Calculated properties

formula; symmetry; case; method; remark; result
low-density a-InGaZnO4 (ρ = 5.53 g/cm³); -; "O atom (bonded to 1 In, 1 Ga and 1 Zn; 2.83 Å from the defect) (the higher in coupling of 2 such) at an O vacancy holding two H (charge 0; as two H on metals; the missing O was bonded to 3 In and 1 Ga; nearest metals Ga at 1.9 Å, In at 2.3 Å, In at 2.4 Å, In at 2.8 Å and In at 3.6 Å)"; LAK on r2SCAN geometries; "such values missed their lab check; a learned potential made the glass; includes a lasting rearrangement of the glass; the sign means little, as η is near 1"; quadrupole coupling C_Q of ¹⁷O 3.78 MHz
bare α-Al2O3(0001); -; ordered monolayer of the thiol C12H10S (R-SH → RS* + H*, R = biphenyl-4-yl, H* on a surface anion), 5.11 molecules per nm², 2 per cell; rev-vdW-DF2; not checked against measurements; "reaction energy per molecule (from the uncoated surface and the gas, negative if favourable) -1.86 eV; reaction energy per area (from the uncoated surface and the gas, negative if favourable) -9.5 eV/nm²"
the reactant complex of the gas-phase ligand exchange MoO2I2 + AlH(CH3)2 → MoH(O)2I + Al(CH3)2I; -; singlet; ωB97X-D3(BJ); -; "Mo-I distance (bond that the reaction breaks) 2.57 Å; Mo-I Mayer bond order (bond that the reaction breaks) 1.22; Al-H distance (bond that the reaction breaks) 1.70 Å; Al-H Mayer bond order (bond that the reaction breaks) 0.49; Mo-H distance (bond that the reaction forms) 2.04 Å; Mo-H Mayer bond order (bond that the reaction forms) 0.41"
rutile SnO2; P42/mnm; interstitial H, charge +1, no free-carrier scattering, averaged over directions; r2SCAN + T-matrix and Boltzmann transport; "this method missed its lab check on dopants that give free carriers; the defect's scattering is probably a little low"; threshold defect concentration (lowering the lattice thermal conductivity at 300 K by 10%) 8.7e+19 cm⁻³